We ran optB88-vdW//rev-vdW-DF2 on SiClI(a) → SiCl(a) + I(a) on CoSi2(110)-Co/Si (remark: the same calculation in rev-vdW-DF2 missed its lab check) and found that its activation barrier from the adsorbed reactant is 0.22 eV.

We ran r²SCAN on an Al–vacancy defect pair (Al_Ti–V_O) in tetragonal SrTiO3 (charge +1, on the O site with 2 Ti at 1.96 Å and 4 Sr at 2.76 Å, atom: Ti with 5 O at 1.78 to 1.93 Å, 2.1 Å from the defect) and found that its Bader charge of Ti (ground state) is 2.20 e and its change in the Bader charge of Ti (from the perfect crystal) is -0.09 e.

We ran optB88-vdW on rev-vdW-DF2 geometries on an ordered monolayer of the thiol C12H23F3S (R-SH → RS* + ½ H2, R = 12,12,12-trifluorododecyl) on clean TiN(100) surface (coverage 4.48 molecules nm⁻², 2 per surface cell) (remark: not checked against measurements; noisy by about 0.05 eV) and found that its work function of the uncoated surface is 3.18 eV.

When Fe_B at the As core of the 30° Shockley partial dislocation in BAs (F-43m, #216) (Burgers vector 1/6⟨112⟩, line along ⟨110⟩, glide plane (111), core structure: glide set, with its core atoms paired along the line, one defect per 13.5 Å of line) is calculated with r²SCAN (remark: this method missed its lab check in Si; the core shifts or is rebuilt, so it depends on the defects' spacing; includes the potential of a charged line, which depends on the cell), the binding energy to the dislocation (positive if they attract, Fermi level 0.11 eV above the valence band) is 1.08 eV and the binding energy to the dislocation (positive if they attract, Fermi level 0.7 eV above the valence band) is 1.68 eV.

We ran HSE on an Al–vacancy defect pair (Al_La–V_O) in A-type La2O3 (charge -2, spin 1, on the O site with 4 La at a mean 2.39 Å, about C1 symmetry, nucleus: La with 7 O at 2.31 to 2.75 Å, 8.73 Å from the atom with the most spin) (remark: the ground state is unsure; probably depends on the cell's size) and found that its net spin on the atom (in its Voronoi cell) is 0.007 electrons, its net d spin on the atom (in its PAW sphere) is 0.004 electrons and its net f spin on the atom (in its PAW sphere) is 0.002 electrons.

When Sr substituting for Hf (Sr_Hf) in hafnium zirconium oxide HfZrO4 (Pc, #7) (net magnetization 1 μB (q = +1), 0 μB (q = 0)) is calculated with HISS (remark: the same atoms are lower as another defect; such values missed their lab check), the vertical emission energy if radiative (electron capture at charge +1) is 3.76 eV.

We ran HSE06 ΔSCF on r2SCAN+rVV10 geometries on a surface Hf atom (bonded to 5 O and F, and to Cl of the adsorbate; 3.4 Å below the adsorbate-free surface's top heavy atom) beside intact adsorbed TaCl5 on F-terminated amorphous HfO2 (6.7 F nm⁻²) (θ = 0.84 nm⁻²) (remark: its lab check passed, but had no case like this; one small patch, and a learned potential made the glass; the surface is metastable, as it has a lower form; less sure for a transition metal in a compound) and found that its core-level Hf 4f7/2 binding-energy shift (relative to the substrate's own line) is 0.56 eV.

We ran TASK on r2SCAN+rVV10 geometries on Mn-substituted 2H-WS2 (P63/mmc, 4.17% of W replaced, N_Mn = 7.7×10²⁰ cm⁻³) (layered bulk, q = 0 dopants in a periodic supercell, cell fixed at the host r2SCAN+rVV10 lattice, dopant site mm2, spin-orbit coupling not included) (remark: not checked against measurements; another form is close in energy, and other methods may prefer it; one dopant per cell can't show mixed charge states) and found that its number of free carriers per dopant in the host's bands is 0.00.

We ran RPBE//rev-vdW-DF2 on the reaction HCl* → Cl* + H* on Si-terminated NbSi2(10-12) precovered with 3.9 SiCl per nm² (1.53 nm² cell) (remark: not checked against measurements) and found that its reaction energy (each species adsorbed separately) is -0.59 eV.

When the aqueous cleavage of the Ge-O bond of Ge(OH)3-OSiH3 (a cluster model of SiGe's oxide) by H3PO4 (1 further explicit water, etchant at 1 mol/L, associative path) is calculated with LC-ωPBE-D3(BJ)/SMD//B3LYP-D4 (remark: this method missed its lab check), the Gibbs energy of the reactant complex relative to the separated reactants (25 °C) is 15.0 kJ/mol, the Gibbs energy of the first transition state relative to the separated reactants (Ge-O forms, 25 °C) is 25.8 kJ/mol, the Gibbs energy of the first intermediate relative to the separated reactants (adduct, 25 °C) is 17.0 kJ/mol, the Gibbs energy of the second transition state relative to the separated reactants (H transfer, 25 °C) is 42.2 kJ/mol, the Gibbs energy of the second intermediate relative to the separated reactants (adduct, 25 °C) is 34.4 kJ/mol and the Gibbs energy of the third transition state relative to the separated reactants (Ge-O breaks, 25 °C) is 38.9 kJ/mol.

When Co substituting for Si (Co_Si) in nickel silicide Ni3Si (Pm-3m, #221) (chemical potentials bounded by the elemental phases or spontaneous vacancy formation, competing compounds not considered) is calculated with r²SCAN (remark: not checked against measurements), the solution energy (Ni-rich, Co from bulk Co) is 0.54 eV and the solution energy (Si-rich, Co from bulk Co) is 2.28 eV.

We ran r2SCAN+rVV10 on the band of the rock of PH2 bonded to Si (one mode per cell) at the reacting site after the step PH3(g) → PH2* + H* (at the two atoms of one dimer (bare Si and bare Si)) on clean Si0.75Ge0.25(001)-2×1 slab (slab model with a cell area of 2.4 nm²) (remark: not checked against measurements; the product may have lower forms) and found that its infrared intensity (per cell, field normal to the surface) is 2.3 km/mol.

We ran harmonic transition-state theory on RPBE//rev-vdW-DF2 on the reaction CF3C(O)CCO* → CC(CF3)O* + CO* on Rh(100) and found that its log10 of the forward rate constant in s⁻¹ (200 °C) is 7.9, its log10 of the forward rate constant in s⁻¹ (300 °C) is 8.9, its log10 of the forward rate constant in s⁻¹ (400 °C) is 9.5 and its log10 of the backward rate constant in s⁻¹ (300 °C, per site at unit coverages) is -0.9.

We ran HSE06 on r2SCAN geometries on a Zn atom (bonded to 4 O; 3.32 Å from the defect) at an O vacancy (charge +2; the missing O was bonded to 4 In; nearest metals In at 2.2 Å, In at 2.3 Å, In at 2.4 Å, In at 2.8 Å and Zn at 3.2 Å) in In-Zn-O in the amorphous phase (In:Zn at. ratio 1:1) (remark: such values missed their lab check; a learned potential made the glass; the sign means little, as η is near 1) and found that its quadrupole coupling C_Q of ⁶⁷Zn is -24.3 MHz.

When a Zn atom (bonded to 4 O; 3.19 Å from the defect) at interstitial H (charge -1; as H on metal; nearest metals Zn at 1.6 Å, Zn at 1.7 Å, Zn at 2.7 Å, In at 2.9 Å and Zn at 3.2 Å) in In-Zn-O in the amorphous phase (In:Zn at. ratio 1:3) is calculated with HSE06 on r2SCAN geometries (remark: such values missed their lab check; a learned potential made the glass; usually not the lowest form at this charge; includes a lasting rearrangement of the glass), the quadrupole coupling C_Q of ⁶⁷Zn is 17.3 MHz.

When an In atom (bonded to 5 O; 3.46 Å from the defect) at an O vacancy with one H 2.1 Å away (charge -1; as H on metal; the missing O was bonded to 3 In; the metals nearest to the vacant site are In at 1.6 Å, In at 1.8 Å, In at 2.1 Å, In at 3.6 Å and In at 3.8 Å) in glassy In2O3 is calculated with r²SCAN (remark: not checked against measurements; a learned potential made the glass; it may ionize in a larger cell; metals trap two of the electrons, and in HSE06 such forms are almost never as stable as charge +1; without the cell's charged background, about 0.2 eV higher per unit of positive charge; with the core hole its sign may differ), the initial-state In 1s binding-energy shift (relative to its element's mean in the defect-free film) is 0.11 eV and the initial-state In 1s binding-energy shift (relative to the same atom without the defect) is 0.05 eV.

When the reactant complex of the gas-phase abstraction Cu(iPr-amd) + O → Cu(CH3CH(CH2)NC(CH3)NCH(CH3)CH3) + OH (triplet; iPr-amd: N,N'-diisopropylacetamidinate) is calculated with ωB97M-V//ωB97X-D3(BJ) (remark: not checked against measurements), the enthalpy at 298 K relative to the separated reactants is -249.9 kJ/mol.

We ran r²SCAN on an As vacancy in the interfacial region of pseudomorphic In0.5Al0.5As on In0.5Ga0.5As(001) (8.1 Å into In0.5Al0.5As from interface no. 2, site having 2 Al and 2 In atoms as bonding partners) (remark: one site in one model; the defect moves or rebonds away from this site; includes a wider rearrangement of the stack; not converged with the cell's size; the same calculation in HSE06 missed its lab check) and found that its effective correlation energy U (charge -2) is -0.15 eV.

We ran PBEsol ΔSCF on r2SCAN+rVV10 geometries on an Al atom (bonded to 3 C, and to N of the surface) of intact adsorbed AlEt3 on TaN(100) (cubic, clean, distorted) (θ = 0.65 nm⁻²) (remark: its lab check passed, but had no case like this; the thin slab distorts; the surface is metastable, as it has a lower form; the slab is probably too thin, so it may be 0.4 eV off; its calibration, in a metal, may not carry over) and found that its core-level Al 2p3/2 binding energy (from the Fermi level, calibrated to one measured line) is 73.30 eV.

We ran harmonic transition-state theory on RPBE//rev-vdW-DF2 on the reaction Mo((CH3)3CN)2(N(CH3)2)2* → Mo((CH3)3CN)2(CH3NCH2)(N(CH3)2)* + H* on Mo/Si-terminated tetragonal MoSi2(110) and found that its log10 of the backward rate constant in s⁻¹ (300 °C, per site at unit coverages) is 9.9 and its log10 of the reaction probability per collision from the gas (300 °C) is -19.2.

We ran r2SCAN-D4//ωB97X-D3(BJ) (ωB97X-V for some structures) on the product complex of the vapor-phase ligand redistribution WH2Cl4 + SiH4 → WH3Cl3 + SiH3Cl (singlet state) (remark: not checked against measurements) and found that its enthalpy at 298 K relative to the separated reactants is -40.9 kJ/mol.

We ran HISS on the arsenic vacancy (V_As) close to the interface of gallium-terminated GaAs(001) with Al2O3 (7.6 Å into the GaAs from interface 1, the upper cation-terminated (001) face of GaAs against Al2O3, at a site bonded to 4 Ga, Fermi level at the VBM of GaAs, against grey As) (remark: one site in one model; not checked against measurements) and found that its formation energy (charge +3) is 3.11 eV, its formation energy (charge +2) is 3.32 eV, its formation energy (charge +1) is 3.28 eV, its formation energy (charge 0) is 4.27 eV and its formation energy (charge -1) is 5.20 eV.

When a cubic MgO (100) slab model (rock salt, Fm-3m, 7 cation layers, no substrate) (p(3×3), clean surfaces, 1 Be on Mg sites per 79 Å², dopants one cation layer below the surface) is calculated with r2SCAN+rVV10 (remark: not checked against measurements), the mean change on doping in the bond vectors of cation layer 1 (counted from the face near the dopants) is 0.06 Å, the mean change on doping in the bond vectors of cation layer 2 (counted from the face near the dopants) is 0.12 Å, the mean change on doping in the bond vectors of cation layer 3 (counted from the face near the dopants) is 0.04 Å, the mean change on doping in the bond vectors of cation layer 4 (counted from the face near the dopants) is 0.01 Å, the mean change on doping in the bond vectors of cation layer 5 (counted from the face near the dopants) is 0.00 Å and the mean change on doping in the bond vectors of cation layer 6 (counted from the face near the dopants) is 0.00 Å.

We ran HSE06 on r2SCAN geometries on an In atom (bonded to 6 O; 3.72 Å from the defect) at interstitial H (charge -1; as H on metal; nearest metals In at 1.8 Å, In at 3.0 Å, Ga at 3.1 Å, Ga at 3.2 Å and Ga at 3.2 Å) in a-InGaZnO (In:Ga:Zn = 1:4:1) (remark: such values missed their lab check, which had only other elements; a learned potential made the glass; usually not the lowest form at this charge; includes a lasting rearrangement of the glass) and found that its quadrupole coupling C_Q of ¹¹⁵In is -141 MHz.

We ran r²SCAN on Be_Ga at the As core of the vacancy-type Frank partial in gallium arsenide GaAs (F-43m, #216) (partial with b = 1/3⟨111⟩ bounding a (111) stacking fault, ξ ∥ ⟨110⟩, lowest-energy core of those found, 1 defect per 16.0 Å of line length) (remark: not checked against measurements; includes the potential of a charged line, which depends on the cell) and found that its transition level above the bulk valence band (+1/-1, at the core) is 0.40 eV.

When a free-standing (101) film of 6 cation layers cut from tetragonal (P42/nmc) Hf0.5Zr0.5O2 (indexed on a 3.6 × 3.6 × 5.2 Å cell, Hf and Zr in alternate planes, bare, doped with 2 Nd for Hf and 1 O vacancy per 45 Å² cell, dopants in the middle layers) is calculated with r2SCAN on r2SCAN+rVV10 geometries (remark: not checked against measurements; includes the doped film's leaving its phase), the solution energy (taking up hexagonal Nd2O3 and giving off monoclinic HfO2) is -0.569 eV per Nd and the magnitude of the change on doping in the vacuum-level step is 0.42 eV.

When the gas-phase conversion of WBr4F to WBr3F2 via protonolysis by HF with release of HBr is calculated with transition-state theory with Eckart tunneling on ωB97M-V//ωB97X-D3(BJ) (remark: this method missed its lab check on rates; strong spin-orbit coupling is left out), the log10 of the rate constant in cm³ molecule⁻¹ s⁻¹ (100 °C, high-pressure limit) is -14.4, the log10 of the rate constant in cm³ molecule⁻¹ s⁻¹ (200 °C, high-pressure limit) is -14.1, the log10 of the rate constant in cm³ molecule⁻¹ s⁻¹ (300 °C, high-pressure limit) is -13.9 and the log10 of the rate constant in cm³ molecule⁻¹ s⁻¹ (400 °C, high-pressure limit) is -13.7.

When BP (F-43m) with 3.12% of the B atoms replaced by Si (1.3×10²¹ cm⁻³) (periodically repeated neutral dopants, lattice constants fixed at the undoped r2SCAN values, no SOC) is calculated with LAK on r2SCAN geometries (remark: the same calculation in HSE06 missed its lab check), the optical effective mass (undoped host with as many electrons in rigid bands) is 0.416 m_e and the unscreened plasma energy (undoped host with as many electrons in rigid bands) is 2.11 eV.

When the band of the rock of GeH3 bonded to Si (mixed with the motion of the slab's own bonds; 4 modes per cell) at the reacting site after the step Ge2H6(g) → GeH3* + GeH3* (at two top atoms that face each other across a trough (bare Si and bare Si)) on otherwise H-passivated (110) surface of Si (slab model with a cell area of 1.3 nm²) is calculated with GGA-PBEsol (remark: not checked against measurements; the product may have lower forms; less sure, as it couples to atoms that were held), the infrared intensity (per cell, field normal to the surface) is 1.3 km/mol.

We ran HSE06-D3(BJ) on r2SCAN+rVV10 geometries on one H atom on free-standing monolayer 1H-MoS2 with O in place of one S of the upper face (at the transition state for passing through) and found that its net spin moment is 1 μB and its calculated gap between the filled and empty levels at Γ (in a periodic sheet of 81 atoms) is 0.65 eV.

We ran DFT-LDA on a (111)-oriented BaTiO3/BaZrO3 perovskite superlattice (alternating slabs of 2 and 2 cation planes, no applied stress, R-3m, pseudocubic basis (a ≤ b ≤ c)) (remark: not checked against measurements) and found that its lattice constant a is 4.043 Å, its lattice constant b is 4.043 Å, its lattice constant c is 4.043 Å, its volume per formula unit is 66.07 Å³, its mean bond angle at the anions that join octahedra is 179.7 degrees and its largest deviation of a cell angle from 90° is 0.1 degrees.

When a Fe–Ge defect pair (Fe_Ga–Ge_Ga) in β-Ga2O3 (charge +1, spin 5/2, on the Ga site with 4 O at a mean 1.84 Å and the Ga site with 6 O at a mean 2.00 Å, about C1 symmetry, nucleus: O with 2 Ga at 1.84 Å and 1 Fe at 1.96 Å, 1.96 Å from the atom with the most spin) is calculated with PBEsol on HSE06 geometries, the isotropic ¹⁷O hyperfine coupling a is -16.7 MHz, the axial ¹⁷O hyperfine coupling b (A∥ = a + 2b) is -1.55 MHz, the quadrupole coupling eQVzz/h of ¹⁷O is 5.42 MHz and the net spin on the atom (in its Voronoi cell) is 0.144 electrons.